First-principles data

Within PBE, a 2D sheet of boron nitride is found to have a mean in-plane Young's modulus of the sheet of 275.3 N/m.

A 2D sheet of ordered Sn$_{0.5}$Ge$_{0.5}$Se$_2$ was studied in PBE, where its mean in-plane Young's modulus of the sheet equals 60.00 N/m.